Calculated properties

Within rev-vdW-DF2//r²SCAN+rVV10, the removal of one surface atom as AlF3(g) on AlN(10-10) with F singly capping each top Al and H singly capping each top N, after replacing 2.2 N per nm² with 3 F each (0.93 nm² supercell) (remark: not checked against measurements; a rebuilt layer, which a real surface needn't reach; an upper bound) is found to have a lowest removal energy found among the sites, with any ligands supplied by the surface of 2.33 eV.

The removal of one surface atom as CF(g) on diamond(111), with one H on each top C atom, after replacing 13.7 H per nm² by F (0.88 nm² cell) was studied in RPBE//r²SCAN+rVV10 (remark: not checked against measurements; an upper bound), where its lowest removal energy found among the sites, with any ligands supplied by the surface equals 8.11 eV.

The removal of one surface atom as SiF4(g) on Si(111), with one OH on each top Si atom, after replacing 5.2 OH per nm² by F (1.15 nm² cell) was studied in r²SCAN+rVV10 (remark: not checked against measurements; an upper bound), where its lowest removal energy found among the sites, with any ligands supplied by the surface equals 4.95 eV.

The removal of one surface atom as GaCl3(g) on GaN(0001), with NH2 on three in four of the top Ga atoms and NH3 on the rest, after replacing 2.9 NH2 per nm² by Cl (1.05 nm² cell) was studied in rev-vdW-DF2//r²SCAN+rVV10 (remark: not checked against measurements; an upper bound; the polar slab has an unscreened field), where its lowest removal energy found among the sites, with any ligands supplied by the surface equals 7.05 eV.

The removal of one surface atom as IrF4(g) on F adsorbed on clean Ir(100), coverage 20.4 nm⁻² (1.18 nm² supercell) was studied in rev-vdW-DF2//r²SCAN+rVV10 (remark: not checked against measurements; a rebuilt layer, which a real surface needn't reach; an upper bound), where its lowest removal energy found among the sites, with any ligands supplied by the surface equals 0.83 eV.

The removal of one surface atom as Ti(g) on restructured form of adsorbate-free C54-TiSi2(001) after adsorbing 5.1 O per nm² (1.57 nm² supercell) was studied in r²SCAN+rVV10 (remark: not checked against measurements; a rebuilt layer, which a real surface needn't reach; an upper bound), where its lowest removal energy found among the sites, with any ligands supplied by the surface equals 6.78 eV.

The removal of one surface atom as GeO(g) on H/Si0.5Ge0.5(100)-(2×1) (one H per dimer atom) + 19.6 O(ads) per nm² (1.23 nm² supercell) was studied in r²SCAN+rVV10 (remark: not checked against measurements; a rebuilt layer, which a real surface needn't reach; an upper bound; one random arrangement of the alloy), where its lowest removal energy found among the sites, with any ligands supplied by the surface equals 4.91 eV.

The removal of one surface atom as InO(g) on O-adsorbed InP(110) (θ = 16.3 O/nm², initially adsorbate-free surface) (1.47 nm² supercell) was studied in rev-vdW-DF2//r²SCAN+rVV10 (remark: not checked against measurements; a rebuilt layer, which a real surface needn't reach; an upper bound), where its lowest removal energy found among the sites, with any ligands supplied by the surface equals 7.31 eV.

Within rev-vdW-DF2//r²SCAN+rVV10, the removal of one surface atom as CuCl(g) on HCl-covered Cu2O(111) (7.3 HCl/nm², initially bare) (1.24 nm² supercell) (remark: not checked against measurements; a rebuilt layer, which a real surface needn't reach; an upper bound) is found to have a lowest removal energy found among the sites, with any ligands supplied by the surface of 2.48 eV.

Within r²SCAN+rVV10, the removal of one surface atom as RuI3(g) on initially bare Ru(0001), after adsorbing 7.9 I per nm² (0.76 nm² cell) (remark: not checked against measurements; an upper bound) is found to have a lowest removal energy found among the sites, with any ligands supplied by the surface of 5.56 eV.

The removal of one surface atom as SiF3(g) on 4H-SiC(000-1) surface with every top C atom bearing one H, once 4.1 HF/nm² have been adsorbed (0.98 nm² supercell) was studied in r²SCAN+rVV10 (remark: not checked against measurements; a rebuilt layer, which a real surface needn't reach; an upper bound; on the hexagonally stacked one of this polytype's two terraces), where its lowest removal energy found among the sites, with any ligands supplied by the surface equals 4.09 eV.

The removal of one surface atom as H2O(g) on hydroxylated, reconstructed SrO-terminated (001) surface of tetragonal SrTiO3, with OH bridging two Sr and lattice OH, after adsorbing 5.0 HCl per nm² (1.21 nm² supercell) was studied in rev-vdW-DF2//r²SCAN+rVV10 (remark: not checked against measurements; a rebuilt layer, which a real surface needn't reach; an upper bound), where its lowest removal energy found among the sites, with any ligands supplied by the surface equals 0.73 eV.

The removal of one surface atom as NbF3(g) on F adsorbed on clean Nb(110), coverage 19.6 nm⁻² (0.92 nm² supercell) was studied in rev-vdW-DF2//r²SCAN+rVV10 (remark: not checked against measurements; a rebuilt layer, which a real surface needn't reach; an upper bound), where its lowest removal energy found among the sites, with any ligands supplied by the surface equals 4.05 eV.

Within rev-vdW-DF2//r²SCAN+rVV10, the removal of one surface atom as ZrCl4(g) on Cl-adsorbed ZrN(100) (θ = 19.1 Cl/nm², initially adsorbate-free surface) (0.84 nm² supercell) (remark: not checked against measurements; a rebuilt layer, which a real surface needn't reach; an upper bound; its electronic state is in doubt; the slab may be too thin) is found to have a lowest removal energy found among the sites, with any ligands supplied by the surface of 7.55 eV.

Within RPBE//r²SCAN+rVV10, the removal of one surface atom as ZrCl4(g) on HCl-exposed hydroxylated m-ZrO2(001) (starting surface 7.5 bridging OH/nm², HCl uptake 5.6 per nm²) (1.07 nm² supercell) (remark: not checked against measurements; a rebuilt layer, which a real surface needn't reach; an upper bound) is found to have a lowest removal energy found among the sites, with any ligands supplied by the surface of 1.36 eV.

The removal of one surface atom as Rh(g) on S adsorbed on clean Rh(111), coverage 16.1 nm⁻² (0.75 nm² supercell) was studied in RPBE//r²SCAN+rVV10 (remark: not checked against measurements; a rebuilt layer, which a real surface needn't reach; an upper bound; r2SCAN+rVV10's magnetism here may be an artefact), where its lowest removal energy found among the sites, with any ligands supplied by the surface equals 5.35 eV.

Within rev-vdW-DF2//r²SCAN+rVV10, the removal of one surface atom as TiBr4(g) on initially bare anatase TiO2(001), after replacing 3.1 O per nm² by 2 Br each (1.28 nm² cell) (remark: not checked against measurements; a rebuilt layer, which a real surface needn't reach; an upper bound; the starting surface has a lower form) is found to have a lowest removal energy found among the sites, with any ligands supplied by the surface of 2.90 eV.

Within r²SCAN+rVV10, the removal of one surface atom as H2O(g) on α-quartz SiO2(10-10) with 7.6 vicinal silanols per nm², after adsorbing 1.5 HF per nm² (1.31 nm² supercell) (remark: not checked against measurements; an upper bound) is found to have a lowest removal energy found among the sites, with any ligands supplied by the surface of 0.65 eV.

The removal of one surface atom as WO2F2(g) on initially clean monoclinic WO3(001) with 0.9 × 10¹⁴ O atoms per cm² replaced, each by 2 F atoms (1.08 nm² supercell) was studied in HSE06//r²SCAN+rVV10 (remark: not checked against measurements; an upper bound), where its lowest removal energy found among the sites, with any ligands supplied by the surface equals 3.45 eV.

Within RPBE//r²SCAN+rVV10, the removal of one surface atom as AlF3(g) on rearranged form of fluorinated α-Al2O3(1-102), with terminal F and bridging F, after replacing 4.9 O per nm² by 2 F each (1.22 nm² supercell) (remark: not checked against measurements; a rebuilt layer, which a real surface needn't reach; an upper bound) is found to have a lowest removal energy found among the sites, with any ligands supplied by the surface of 1.76 eV.

The removal of one surface atom as GeCl4(g) on Ge(111):H with one H on every top-layer Ge atom, after uptake of 3.2 HCl per nm² (1.25 nm² supercell) was studied in r²SCAN+rVV10 (remark: not checked against measurements; a rebuilt layer, which a real surface needn't reach; an upper bound), where its lowest removal energy found among the sites, with any ligands supplied by the surface equals 3.14 eV.

Within rev-vdW-DF2//r²SCAN+rVV10, the removal of one surface atom as AgBr(g) on Br adsorbed on clean Ag(111), coverage 3.5 nm⁻² (0.86 nm² supercell) (remark: not checked against measurements; an upper bound) is found to have a lowest removal energy found among the sites, with any ligands supplied by the surface of 3.23 eV.

Within rev-vdW-DF2//r²SCAN+rVV10, the removal of one surface atom as Pd(g) on F adsorbed on clean Pd(111), coverage 30.5 nm⁻² (0.79 nm² supercell) (remark: not checked against measurements; a rebuilt layer, which a real surface needn't reach; an upper bound; its electronic state is in doubt) is found to have a lowest removal energy found among the sites, with any ligands supplied by the surface of 3.70 eV.

The removal of one surface atom as HfF4(g) on initially bare a-HfO2 with 15.1 HF adsorbed per nm² (1.20 nm² supercell) was studied in RPBE//r²SCAN+rVV10 (remark: not checked against measurements; a rebuilt layer, which a real surface needn't reach; an upper bound; one patch of a glass that a learned potential made), where its lowest removal energy found among the sites, with any ligands supplied by the surface equals 1.34 eV.